Relaxed structures from a DFT study of Cu(CH3C(O)CHC(CH2)O)(acac) adsorbed on Al/Cu-terminated η2-CuAl(001) (axes b < c < a)

They can include metastable forms and reference structures, such as a clean host or a free molecule. Learned potentials proposed many of the starting structures, and made any amorphous part.

A slab (Al72C10Cu67H13O4), relaxed in rev-vdW-DF2 with the first 96 atoms held:
166
Lattice="12.7364 0 0 -3.9308 11.6078 0 0 0 30" pbc="T T F"
Al 2.988 1.012 6
Al 9.356 1.012 6
Cu 0.957 2.48 6.026
Cu 7.325 2.48 6.026
Al 1.677 4.881 6
Al 8.045 4.881 6
Cu -0.354 6.35 6.026
Cu 6.015 6.35 6.026
Al 0.367 8.75 6
Al 6.735 8.75 6
Cu -1.664 10.219 6.026
Cu 4.704 10.219 6.026
Al 0.236 0.08 6.053
Al 6.604 0.08 6.053
Al -1.074 3.949 6.053
Al 5.294 3.949 6.053
Al -2.385 7.819 6.053
Al 3.984 7.819 6.053
Cu 3.058 3.192 7.314
Cu 9.426 3.192 7.314
Cu 1.748 7.061 7.314
Cu 8.116 7.061 7.314
Cu 0.438 10.931 7.314
Cu 6.806 10.931 7.314
Cu 5.284 1.789 7.399
Cu 11.652 1.789 7.399
Cu 3.973 5.659 7.399
Cu 10.341 5.659 7.399
Cu 2.663 9.528 7.399
Cu 9.031 9.528 7.399
Al 0.909 2.464 8.638
Al 7.277 2.464 8.638
Al -0.401 6.334 8.638
Al 5.967 6.334 8.638
Al -1.711 10.203 8.638
Al 4.657 10.203 8.638
Al 3.487 1.181 8.86
Al 9.855 1.181 8.86
Al 2.177 5.05 8.86
Al 8.545 5.05 8.86
Al 0.866 8.919 8.86
Al 7.235 8.919 8.86
Al 4.754 3.767 9.083
Al 11.123 3.767 9.083
Al 3.444 7.636 9.083
Al 9.812 7.636 9.083
Al 2.134 11.505 9.083
Al 8.502 11.505 9.083
Cu 1.69 0.572 10.321
Cu 8.059 0.572 10.321
Cu 0.38 4.442 10.321
Cu 6.748 4.442 10.321
Cu -0.93 8.311 10.321
Cu 5.438 8.311 10.321
Cu 2.605 3.039 10.406
Cu 8.974 3.039 10.406
Cu 1.295 6.908 10.406
Cu 7.663 6.908 10.406
Cu -0.015 10.777 10.406
Cu 6.353 10.777 10.406
Al 3.986 1.35 11.72
Al 10.354 1.35 11.72
Al 0.37 2.282 11.668
Al 6.738 2.282 11.668
Cu 4.707 3.75 11.694
Cu 11.075 3.75 11.694
Al 2.676 5.219 11.72
Al 9.044 5.219 11.72
Al -0.941 6.151 11.668
Al 5.427 6.151 11.668
Cu 3.397 7.62 11.694
Cu 9.765 7.62 11.694
Al 1.366 9.088 11.72
Al 7.734 9.088 11.72
Al -2.251 10.02 11.668
Al 4.117 10.02 11.668
Cu 2.086 11.489 11.694
Cu 8.455 11.489 11.694
Cu 1.75 0.593 12.982
Cu 8.119 0.593 12.982
Cu 0.44 4.462 12.982
Cu 6.808 4.462 12.982
Cu -0.87 8.331 12.982
Cu 5.498 8.331 12.982
Cu 2.666 3.059 13.067
Cu 9.034 3.059 13.067
Cu 1.355 6.928 13.067
Cu 7.723 6.928 13.067
Cu 0.045 10.798 13.067
Cu 6.413 10.798 13.067
Al 4.659 3.734 14.305
Al 11.028 3.734 14.305
Al 3.349 7.604 14.305
Al 9.717 7.604 14.305
Al 2.039 11.473 14.305
Al 8.407 11.473 14.305
Al 0.855 2.439 14.532
Al 7.201 2.44 14.528
Al -0.463 6.315 14.521
Al -1.762 10.187 14.543
Al 5.935 6.333 14.593
Al 4.641 10.18 14.596
Al 3.448 1.167 14.738
Al 2.135 5.041 14.743
Al 8.519 5.007 14.735
Al 0.822 8.902 14.733
Al 7.201 8.906 14.737
Al 9.804 1.192 14.75
Cu 2.803 9.609 16.048
Cu 7.626 0.408 16.104
Cu 5.446 1.833 16.097
Cu 11.821 1.835 16.066
Cu -0.062 4.284 16.144
Cu 6.297 4.307 16.125
Cu 4.135 5.706 16.078
Cu 10.518 5.72 16.059
Cu -1.396 8.16 16.148
Cu 9.187 9.591 16.063
Cu 1.227 0.403 16.151
Cu 4.988 8.16 16.17
Al 10.39 3.508 17.141
Al 9.033 7.386 17.131
Cu 3.356 1.089 17.225
Cu 2.027 4.976 17.239
Cu 8.423 4.998 17.218
Al 0.104 6.514 17.243
Cu 0.727 8.893 17.224
Cu 7.061 8.888 17.237
Al 7.694 11.235 17.152
Cu 9.697 1.125 17.255
Al 1.406 2.602 17.267
Al 7.717 2.622 17.256
Al -1.221 10.357 17.286
Al 2.791 7.531 17.425
Al 4.138 3.417 17.503
Al 6.408 6.488 17.504
Al 1.544 11.307 17.503
Al 4.956 10.318 17.559
Cu 3.943 5.629 18.549
O 5.928 5.989 19.226
O 3.283 7.45 19.244
O 4.168 10.065 19.171
O 4.46 3.65 19.326
H 6.892 0.802 19.385
C 2.317 11.527 19.488
C 2.998 10.292 19.703
H 5.377 0.072 20.132
H 8.438 6.221 20.217
C 2.626 7.904 20.305
C 6.428 5.568 20.366
C 4.928 3.575 20.54
C 2.383 9.243 20.478
H 1.472 6.152 20.692
H 4.089 1.633 20.866
C 7.577 6.351 20.902
H 7.341 7.427 20.904
C 5.918 4.446 21.023
C 2.131 6.848 21.239
H 1.675 9.541 21.252
C 4.272 2.561 21.425
H 2.989 6.257 21.604
H 3.281 2.939 21.735
H 7.871 6.025 21.907
H 6.303 4.247 22.023
H 1.596 7.269 22.099
H 4.861 2.353 22.327

A slab (Al72C10Cu67H13O4), relaxed in rev-vdW-DF2 with the first 96 atoms held:
166
Lattice="12.7364 0 0 -3.9308 11.6078 0 0 0 30" pbc="T T F"
Al 2.988 1.012 6
Al 9.356 1.012 6
Cu 0.957 2.48 6.026
Cu 7.325 2.48 6.026
Al 1.677 4.881 6
Al 8.045 4.881 6
Cu -0.354 6.35 6.026
Cu 6.015 6.35 6.026
Al 0.367 8.75 6
Al 6.735 8.75 6
Cu -1.664 10.219 6.026
Cu 4.704 10.219 6.026
Al 0.236 0.08 6.053
Al 6.604 0.08 6.053
Al -1.074 3.949 6.053
Al 5.294 3.949 6.053
Al -2.385 7.819 6.053
Al 3.984 7.819 6.053
Cu 3.058 3.192 7.314
Cu 9.426 3.192 7.314
Cu 1.748 7.061 7.314
Cu 8.116 7.061 7.314
Cu 0.438 10.931 7.314
Cu 6.806 10.931 7.314
Cu 5.284 1.789 7.399
Cu 11.652 1.789 7.399
Cu 3.973 5.659 7.399
Cu 10.341 5.659 7.399
Cu 2.663 9.528 7.399
Cu 9.031 9.528 7.399
Al 0.909 2.464 8.638
Al 7.277 2.464 8.638
Al -0.401 6.334 8.638
Al 5.967 6.334 8.638
Al -1.711 10.203 8.638
Al 4.657 10.203 8.638
Al 3.487 1.181 8.86
Al 9.855 1.181 8.86
Al 2.177 5.05 8.86
Al 8.545 5.05 8.86
Al 0.866 8.919 8.86
Al 7.235 8.919 8.86
Al 4.754 3.767 9.083
Al 11.123 3.767 9.083
Al 3.444 7.636 9.083
Al 9.812 7.636 9.083
Al 2.134 11.505 9.083
Al 8.502 11.505 9.083
Cu 1.69 0.572 10.321
Cu 8.059 0.572 10.321
Cu 0.38 4.442 10.321
Cu 6.748 4.442 10.321
Cu -0.93 8.311 10.321
Cu 5.438 8.311 10.321
Cu 2.605 3.039 10.406
Cu 8.974 3.039 10.406
Cu 1.295 6.908 10.406
Cu 7.663 6.908 10.406
Cu -0.015 10.777 10.406
Cu 6.353 10.777 10.406
Al 3.986 1.35 11.72
Al 10.354 1.35 11.72
Al 0.37 2.282 11.668
Al 6.738 2.282 11.668
Cu 4.707 3.75 11.694
Cu 11.075 3.75 11.694
Al 2.676 5.219 11.72
Al 9.044 5.219 11.72
Al -0.941 6.151 11.668
Al 5.427 6.151 11.668
Cu 3.397 7.62 11.694
Cu 9.765 7.62 11.694
Al 1.366 9.088 11.72
Al 7.734 9.088 11.72
Al -2.251 10.02 11.668
Al 4.117 10.02 11.668
Cu 2.086 11.489 11.694
Cu 8.455 11.489 11.694
Cu 1.75 0.593 12.982
Cu 8.119 0.593 12.982
Cu 0.44 4.462 12.982
Cu 6.808 4.462 12.982
Cu -0.87 8.331 12.982
Cu 5.498 8.331 12.982
Cu 2.666 3.059 13.067
Cu 9.034 3.059 13.067
Cu 1.355 6.928 13.067
Cu 7.723 6.928 13.067
Cu 0.045 10.798 13.067
Cu 6.413 10.798 13.067
Al 4.659 3.734 14.305
Al 11.028 3.734 14.305
Al 3.349 7.604 14.305
Al 9.717 7.604 14.305
Al 2.039 11.473 14.305
Al 8.407 11.473 14.305
Al 7.213 2.437 14.535
Al 5.898 6.306 14.524
Al 4.601 10.187 14.536
Al 0.892 2.425 14.577
Al -0.433 6.343 14.575
Al -1.742 10.198 14.589
Al 9.82 1.171 14.729
Al 0.832 8.917 14.727
Al 7.184 8.903 14.737
Al 3.441 1.168 14.763
Al 2.141 5.03 14.78
Al 8.495 5.038 14.756
Cu -0.039 4.288 16.001
Cu 9.173 9.588 16.044
Cu 1.245 0.414 16.14
Cu 11.835 1.817 16.093
Cu 5.436 1.852 16.076
Cu 4.139 5.712 16.072
Cu 10.517 5.703 16.062
Cu 4.984 8.149 16.145
Cu -1.38 8.185 16.125
Cu 2.817 9.615 16.055
Cu 7.587 0.406 16.157
Cu 6.311 4.279 16.17
Al 3.944 3.509 17.135
Al 2.66 7.406 17.09
Al 1.285 11.263 17.146
Cu 9.732 1.069 17.203
Al 6.495 6.491 17.248
Cu 0.695 8.908 17.216
Cu 7.118 8.851 17.23
Cu 3.266 1.171 17.278
Al 7.794 2.603 17.263
Cu 2.003 5.022 17.317
Cu 8.454 4.971 17.272
Al 5.164 10.339 17.27
Al 10.534 3.411 17.428
Al 0.025 6.527 17.431
Al 9.212 7.486 17.443
Al 1.191 2.641 17.535
Al 7.912 11.27 17.492
Al -1.416 10.321 17.555
Cu 10.527 5.557 18.549
C 0.951 4.953 19.141
O -0.203 5.827 19.09
O 9.746 7.347 19.238
O -2.192 9.976 19.155
O 10.949 3.421 19.259
H 0.499 0.667 19.414
C 8.662 11.389 19.474
C 0.593 3.525 19.565
C -3.368 10.166 19.685
C -0.704 3.126 19.933
H 2.165 6.567 19.951
H 7.784 11.512 20.113
H 1.354 3.123 20.247
C 1.896 5.529 20.198
H 2.82 4.937 20.273
C 9.086 7.778 20.306
C 8.786 9.108 20.465
H 8.013 5.983 20.721
H 10.925 1.686 21.096
C 11.776 2.372 21.204
H 1.391 5.534 21.185
H 8.067 9.388 21.236
C 8.649 6.71 21.253
H -0.072 1.836 21.559
H 9.537 6.159 21.607
H 11.503 3.115 21.974
H 8.11 7.115 22.117

A slab (Al72C10Cu67H13O4), relaxed in rev-vdW-DF2 with the first 96 atoms held:
166
Lattice="12.7364 0 0 -3.9308 11.6078 0 0 0 30" pbc="T T F"
Al 2.988 1.012 6
Al 9.356 1.012 6
Cu 0.957 2.48 6.026
Cu 7.325 2.48 6.026
Al 1.677 4.881 6
Al 8.045 4.881 6
Cu -0.354 6.35 6.026
Cu 6.015 6.35 6.026
Al 0.367 8.75 6
Al 6.735 8.75 6
Cu -1.664 10.219 6.026
Cu 4.704 10.219 6.026
Al 0.236 0.08 6.053
Al 6.604 0.08 6.053
Al -1.074 3.949 6.053
Al 5.294 3.949 6.053
Al -2.385 7.819 6.053
Al 3.984 7.819 6.053
Cu 3.058 3.192 7.314
Cu 9.426 3.192 7.314
Cu 1.748 7.061 7.314
Cu 8.116 7.061 7.314
Cu 0.438 10.931 7.314
Cu 6.806 10.931 7.314
Cu 5.284 1.789 7.399
Cu 11.652 1.789 7.399
Cu 3.973 5.659 7.399
Cu 10.341 5.659 7.399
Cu 2.663 9.528 7.399
Cu 9.031 9.528 7.399
Al 0.909 2.464 8.638
Al 7.277 2.464 8.638
Al -0.401 6.334 8.638
Al 5.967 6.334 8.638
Al -1.711 10.203 8.638
Al 4.657 10.203 8.638
Al 3.487 1.181 8.86
Al 9.855 1.181 8.86
Al 2.177 5.05 8.86
Al 8.545 5.05 8.86
Al 0.866 8.919 8.86
Al 7.235 8.919 8.86
Al 4.754 3.767 9.083
Al 11.123 3.767 9.083
Al 3.444 7.636 9.083
Al 9.812 7.636 9.083
Al 2.134 11.505 9.083
Al 8.502 11.505 9.083
Cu 1.69 0.572 10.321
Cu 8.059 0.572 10.321
Cu 0.38 4.442 10.321
Cu 6.748 4.442 10.321
Cu -0.93 8.311 10.321
Cu 5.438 8.311 10.321
Cu 2.605 3.039 10.406
Cu 8.974 3.039 10.406
Cu 1.295 6.908 10.406
Cu 7.663 6.908 10.406
Cu -0.015 10.777 10.406
Cu 6.353 10.777 10.406
Al 3.986 1.35 11.72
Al 10.354 1.35 11.72
Al 0.37 2.282 11.668
Al 6.738 2.282 11.668
Cu 4.707 3.75 11.694
Cu 11.075 3.75 11.694
Al 2.676 5.219 11.72
Al 9.044 5.219 11.72
Al -0.941 6.151 11.668
Al 5.427 6.151 11.668
Cu 3.397 7.62 11.694
Cu 9.765 7.62 11.694
Al 1.366 9.088 11.72
Al 7.734 9.088 11.72
Al -2.251 10.02 11.668
Al 4.117 10.02 11.668
Cu 2.086 11.489 11.694
Cu 8.455 11.489 11.694
Cu 1.75 0.593 12.982
Cu 8.119 0.593 12.982
Cu 0.44 4.462 12.982
Cu 6.808 4.462 12.982
Cu -0.87 8.331 12.982
Cu 5.498 8.331 12.982
Cu 2.666 3.059 13.067
Cu 9.034 3.059 13.067
Cu 1.355 6.928 13.067
Cu 7.723 6.928 13.067
Cu 0.045 10.798 13.067
Cu 6.413 10.798 13.067
Al 4.659 3.734 14.305
Al 11.028 3.734 14.305
Al 3.349 7.604 14.305
Al 9.717 7.604 14.305
Al 2.039 11.473 14.305
Al 8.407 11.473 14.305
Al 7.211 2.441 14.536
Al 5.902 6.312 14.543
Al 4.596 10.18 14.542
Al 0.867 2.462 14.597
Al -0.408 6.33 14.614
Al -1.721 10.188 14.597
Al 3.457 1.174 14.724
Al 2.135 5.032 14.738
Al 0.838 8.906 14.726
Al 7.173 8.899 14.746
Al 9.808 1.171 14.767
Al 8.477 5.027 14.768
Cu 9.168 9.588 16.022
Cu 1.257 0.407 16.105
Cu 5.44 1.839 16.07
Cu 11.832 1.796 16.133
Cu 4.112 5.721 16.072
Cu 10.493 5.696 16.052
Cu -1.395 8.15 16.141
Cu 2.814 9.584 16.075
Cu 7.591 0.4 16.17
Cu -0.096 4.3 16.181
Cu 6.26 4.277 16.163
Cu 4.954 8.144 16.16
Al 3.921 3.497 17.113
Al 2.603 7.378 17.144
Al 9.029 7.363 17.073
Al 1.303 11.228 17.137
Cu 3.31 1.116 17.214
Al 10.355 3.516 17.188
Cu 1.967 5.037 17.231
Cu 7.075 8.838 17.248
Cu 0.669 8.871 17.212
Cu 9.686 1.075 17.268
Al 7.693 2.597 17.307
Cu 8.37 4.983 17.285
Al 6.366 6.462 17.322
Al 5.129 10.33 17.298
Al 1.283 2.602 17.485
Al -1.413 10.294 17.545
Al 7.903 11.182 17.45
Al -0.141 6.474 17.62
Cu 11.487 1.871 18.686
O 8.627 11.528 19.122
O 0.787 2.572 19.248
O -0.9 6.662 19.281
H -2.961 9.181 19.306
H -0.751 4.186 19.399
C -2.301 10.037 19.482
C -2.947 11.285 19.694
C -1.499 4.567 20.1
C -1.585 5.948 20.137
H -1.453 9.828 20.142
C 1.456 2.057 20.28
C 1.617 0.709 20.466
O 10.689 2.334 20.45
H 2.735 3.733 20.6
H 9.302 6.926 20.555
C 10.529 3.546 20.796
C 10.279 6.76 21.047
H 2.313 0.385 21.241
C 2.06 3.084 21.183
H -1.998 7.743 21.204
H 1.26 3.735 21.573
H 8.713 4.409 21.569
C 9.552 3.786 21.917
H 2.607 2.634 22.02
H 10.095 6.282 22.012
H 9.163 2.818 22.253
H 10.023 4.303 22.765

A slab (Al72C10Cu67H13O4), relaxed in rev-vdW-DF2 with the first 96 atoms held:
166
Lattice="12.7364 0 0 -3.9308 11.6078 0 0 0 30" pbc="T T F"
Al 2.988 1.012 6
Al 9.356 1.012 6
Cu 0.957 2.48 6.026
Cu 7.325 2.48 6.026
Al 1.677 4.881 6
Al 8.045 4.881 6
Cu -0.354 6.35 6.026
Cu 6.015 6.35 6.026
Al 0.367 8.75 6
Al 6.735 8.75 6
Cu -1.664 10.219 6.026
Cu 4.704 10.219 6.026
Al 0.236 0.08 6.053
Al 6.604 0.08 6.053
Al -1.074 3.949 6.053
Al 5.294 3.949 6.053
Al -2.385 7.819 6.053
Al 3.984 7.819 6.053
Cu 3.058 3.192 7.314
Cu 9.426 3.192 7.314
Cu 1.748 7.061 7.314
Cu 8.116 7.061 7.314
Cu 0.438 10.931 7.314
Cu 6.806 10.931 7.314
Cu 5.284 1.789 7.399
Cu 11.652 1.789 7.399
Cu 3.973 5.659 7.399
Cu 10.341 5.659 7.399
Cu 2.663 9.528 7.399
Cu 9.031 9.528 7.399
Al 0.909 2.464 8.638
Al 7.277 2.464 8.638
Al -0.401 6.334 8.638
Al 5.967 6.334 8.638
Al -1.711 10.203 8.638
Al 4.657 10.203 8.638
Al 3.487 1.181 8.86
Al 9.855 1.181 8.86
Al 2.177 5.05 8.86
Al 8.545 5.05 8.86
Al 0.866 8.919 8.86
Al 7.235 8.919 8.86
Al 4.754 3.767 9.083
Al 11.123 3.767 9.083
Al 3.444 7.636 9.083
Al 9.812 7.636 9.083
Al 2.134 11.505 9.083
Al 8.502 11.505 9.083
Cu 1.69 0.572 10.321
Cu 8.059 0.572 10.321
Cu 0.38 4.442 10.321
Cu 6.748 4.442 10.321
Cu -0.93 8.311 10.321
Cu 5.438 8.311 10.321
Cu 2.605 3.039 10.406
Cu 8.974 3.039 10.406
Cu 1.295 6.908 10.406
Cu 7.663 6.908 10.406
Cu -0.015 10.777 10.406
Cu 6.353 10.777 10.406
Al 3.986 1.35 11.72
Al 10.354 1.35 11.72
Al 0.37 2.282 11.668
Al 6.738 2.282 11.668
Cu 4.707 3.75 11.694
Cu 11.075 3.75 11.694
Al 2.676 5.219 11.72
Al 9.044 5.219 11.72
Al -0.941 6.151 11.668
Al 5.427 6.151 11.668
Cu 3.397 7.62 11.694
Cu 9.765 7.62 11.694
Al 1.366 9.088 11.72
Al 7.734 9.088 11.72
Al -2.251 10.02 11.668
Al 4.117 10.02 11.668
Cu 2.086 11.489 11.694
Cu 8.455 11.489 11.694
Cu 1.75 0.593 12.982
Cu 8.119 0.593 12.982
Cu 0.44 4.462 12.982
Cu 6.808 4.462 12.982
Cu -0.87 8.331 12.982
Cu 5.498 8.331 12.982
Cu 2.666 3.059 13.067
Cu 9.034 3.059 13.067
Cu 1.355 6.928 13.067
Cu 7.723 6.928 13.067
Cu 0.045 10.798 13.067
Cu 6.413 10.798 13.067
Al 4.659 3.734 14.305
Al 11.028 3.734 14.305
Al 3.349 7.604 14.305
Al 9.717 7.604 14.305
Al 2.039 11.473 14.305
Al 8.407 11.473 14.305
Al 0.854 2.436 14.537
Al 7.199 2.432 14.533
Al -0.461 6.317 14.529
Al -1.772 10.191 14.54
Al 5.935 6.331 14.586
Al 4.656 10.184 14.614
Al 3.45 1.167 14.747
Al 8.519 5.008 14.731
Al 0.803 8.905 14.747
Al 7.206 8.903 14.73
Al 9.795 1.192 14.764
Al 2.125 5.036 14.767
Cu 2.784 9.632 16.029
Cu 7.622 0.393 16.124
Cu 5.442 1.845 16.117
Cu 11.814 1.825 16.073
Cu 6.311 4.302 16.111
Cu 4.157 5.652 16.094
Cu 10.513 5.71 16.058
Cu 9.183 9.593 16.066
Cu 1.228 0.41 16.156
Cu -0.07 4.272 16.15
Cu 4.981 8.143 16.169
Cu -1.412 8.167 16.152
Al 2.631 7.42 17.045
Al 10.377 3.486 17.141
Al 9.029 7.381 17.131
Cu 3.362 1.123 17.237
Cu 8.426 4.982 17.215
Cu 7.052 8.885 17.224
Al 7.688 11.225 17.157
Cu 9.682 1.088 17.278
Al 1.405 2.606 17.276
Al 7.705 2.606 17.27
Cu 2.005 4.981 17.283
Al 0.007 6.487 17.288
Cu 0.702 8.887 17.25
Al -1.212 10.382 17.274
Al 4.125 3.494 17.518
Al 6.418 6.482 17.487
Al 1.55 11.322 17.533
Al 4.92 10.256 17.623
Cu 3.847 6.002 18.554
O 5.981 6.013 19.188
O 4.125 9.85 19.197
O 4.527 3.77 19.27
H 6.972 0.606 19.469
C 2.321 11.384 19.476
C 2.939 10.09 19.703
O 3.583 7.164 20.071
H 1.473 11.575 20.143
C 6.324 5.729 20.41
H 1.129 6.087 20.381
C 2.199 9.079 20.363
C 4.901 3.695 20.505
H 8.241 6.643 20.482
C 2.501 7.714 20.492
H 4.213 1.687 20.759
H 1.249 9.404 20.791
H 6.908 7.686 21.002
C 5.799 4.613 21.069
C 7.297 6.657 21.056
C 1.491 6.802 21.143
C 4.25 2.627 21.328
H 3.203 2.92 21.521
H 0.632 7.337 21.567
H 1.986 6.21 21.928
H 6.076 4.468 22.112
H 7.502 6.388 22.099
H 4.756 2.471 22.288
